First-principles data

hexagonal AlB2 in P6/mmm, no. 191
functional: PBEsol
E_form: -0.07 eV atom⁻¹
lab value: formation enthalpy = -67 kJ/mol (hexagonal)

WGeSi in Ibam
functional: PBEsol
average DOS within approximately ±0.4 eV of the Fermi level: 0.199 states/eV per atom

hexagonal WO3 in P6/mmm, no. 191
functional: PBE
C44: 61.32 GPa

trigonal Pd3P2S8 in P-3m1, no. 164, As dopant on a P site (As_P), 1 of 4 replaced
functional: MACE-MPA-0+D3(BJ) (machine-learned potential)
energy of substitution: 1.16 eV

tetragonal CSiO4 in I41md, no. 109, P dopant on an O site (P_O) (1-fold site), 1 of 16 replaced
functional: PBEsol
total magnetization of the cell: 1 Bohr magnetons
max. atomic spin moment m_s: 0.253 Bohr magnetons

Mo2WFe3Ge2 in Pmm2
functional: PBE
average DOS within approximately ±0.4 eV of the Fermi level: 0.862 states/eV per atom
spin polarization P close to the Fermi level: -24.08 %
max. atomic spin moment m_s: 2.277 Bohr magnetons

hexagonal MoNbS4 in P-6m2, no. 187, neutral S-site vacancy (V_S) (next to 3 Nb), 24 atoms per supercell
functional: PBE+D3(BJ)
avg. 1NN radial relaxation around the defect (+ outward, − inward): 0.126 angstrom
maximum host-atom displacement Δr_max: 0.271 angstrom

Ag3Cu3Sn2 in Pmm2, neutral Sn vacancy (site 2 of 2), under -0.75% of biaxial strain in the (100) plane (on the ordered crystal's own axes), 32-atom cell
functional: LDA
avg. 1NN radial relaxation around the defect (+ outward, − inward): -0.080 angstrom
maximum host-atom displacement Δr_max: 0.135 angstrom

rhombohedral BiSbSeTe2 in R3m, no. 160, two-dimensional crystal, 2L
functional: PET-MAD-S 1.6+D3(BJ) (machine-learned potential)
cleavage energy: 0.35 J/m²

trigonal CoAgCu2Al6 in P3m1, no. 156, neutral Al-site vacancy (V_Al) (next to 1 Ag, 6 Al, 1 Co and 3 Cu), 30 atoms per supercell
functional: revPBE
average DOS within approximately ±0.4 eV of the Fermi level: 0.265 states/eV per atom

rhombohedral CdZn2S3 in R3, no. 146
functional: LDA
theoretical largest gap near E_F: 1.298 eV
theoretical occupied-unoccupied gap: 1.298 eV

LaYGeI2 in R3m, sheet, 2 layers
functional: LDA
remark: doubtful
E_vac − E_F: 4.97 eV

tetragonal CoRu in P4/mmm, no. 123
functional: PBEsol
atomic volume: 11.7 A^3/atom

tetragonal HfZrO4 in I41/a, no. 88, (110) facet, slab thickness = 3.6 Å
functional: PBEsol
ionization potential (IP): 6.14 eV

rhombohedral MgZn4S5 in R3m, no. 160
functional: PBE
lattice parameter along the a axis: 3.882 angstrom
c-axis length: 47.70 angstrom
mass per unit volume: 3.571 g/cm3
avg. NN distance r_NN: 2.366 angstrom
shortest interatomic distance d_min: 2.356 angstrom

H4PF in P63mc, neutral H vacancy (next to 1 F), 36-atom cell, from the pure elements
functional: PBEsol
formation energy: 2.04 eV

gray Se, neutral O interstitial defect (O_i), 27 atoms per supercell, pure elements as reference
functional: PBE+D3(BJ)
remark: doubtful: it includes the strain energy of another functional's geometry
formation energy: -0.25 eV

CsCl-type TiFe, (110) facet, slab thickness = 8.2 Å
functional: PBEsol
average DOS within approximately ±0.2 eV of the Fermi level: 0.948 states/eV per atom

wurtzite SiGe, (11-20) facet, 3.9 Å thick hydrogen-passivated film
functional: HSE06@PBE
E_vac − E_CBM: 2.26 eV

rock-salt ScSe in Fm-3m, no. 225, (001) facet, slab thickness = 5.4 Å
functional: r2SCAN
theoretical E_gap: 0.00 eV

hexagonal Fe6PtNi in P-6m2, no. 187
functional: LDA
average DOS within approximately ±0.4 eV of the Fermi level: 1.283 states/eV per atom
spin polarization P close to the Fermi level: -57.39 %
max. atomic spin moment m_s: 2.652 Bohr magnetons

trigonal Ga2InSb3 in P3m1, no. 156, (11-20) facet, slab thickness = 8.8 Å
functional: PBEsol
theoretical E_gap: 0.60 eV

orthorhombic HfMoP2 in Imm2, no. 44
functional: PET-MAD-S 1.6 (machine-learned potential)
E_form: -1.00 eV atom⁻¹

monoclinic MgSiO3 in C2/m, no. 12, Cu dopant on a Mg site (Cu_Mg), 1 of 6 replaced
functional: PBE
lattice parameter along the a axis: 10.81 angstrom
unit-cell edge length b: 2.785 angstrom
c-axis length: 6.514 angstrom
avg. dopant–NN distance (6 neighbors): 2.114 angstrom
relative variation of the volume per atom: 0.881 %